{"compound": "sodium hexachloroniobate", "system": "2D form, biaxial strain ε∥ = +3%", "method": "PET-OMat-S (machine-learned potential)", "strain-induced change in total energy [meV per atom]": 1.631, "average in-plane stress σ2D (+ tensile, − compressive) [N/m]": 0.254}
{"compound": "C14 Laves phase TiFe2", "space_group": "P6_3/mmc, no. 194", "system": "uniaxial [0001] strain of +3.6%, laterally clamped", "method": "SevenNet-l3i5 (machine-learned potential)", "strain-induced change in total energy [meV per atom]": 6.846, "σ (uniaxial, tension positive) [GPa]": 4.999}
{"compound": "ordered Ge1.5Si1.5N4", "space_group": "Pm, no. 6", "system": "+0.8% (001) biaxial strain", "method": "r2SCAN", "strain-induced change in total energy [meV per atom]": 1.729, "⟨σ∥⟩ (tension positive) [GPa]": 3.307}
{"compound": "monoclinic indium monoselenide", "system": "under uniaxial strain of +2.25% in the [010] direction", "method": "PBE+D3", "strain-induced change in total energy [meV per atom]": 1.997, "σ (uniaxial, tension positive) [GPa]": 1.063}
{"compound": "lithium orthovanadate", "space_group": "Pnma, no. 62", "system": "under uniaxial strain of -1.5% in the [001] direction", "method": "PBEsol", "strain-induced change in total energy [meV per atom]": 0.528, "σ (uniaxial, tension positive) [GPa]": -0.752}
{"compound": "ordered Ta0.5Nb0.5N", "space_group": "P321, no. 150", "system": "under uniaxial strain of +0.75% in the [1-100] direction", "method": "SevenNet-l3i5 (machine-learned potential)", "strain-induced change in total energy [meV per atom]": 0.496, "σ (uniaxial, tension positive) [GPa]": 1.840}
{"compound": "Ga2AsSb", "space_group": "Pmm2", "system": "-1.2% biaxial strain in the (100) plane", "method": "MACE-MPA-0 (machine-learned potential)", "strain-induced change in total energy [meV per atom]": 2.596, "⟨σ∥⟩ (tension positive) [GPa]": -1.311}
{"compound": "Ta3VO10 (tantalum vanadium oxide)", "space_group": "Amm2, no. 38", "system": "+1.5% (100) biaxial strain", "method": "PBE", "strain-induced change in total energy [meV per atom]": 4.442, "⟨σ∥⟩ (tension positive) [GPa]": 3.077}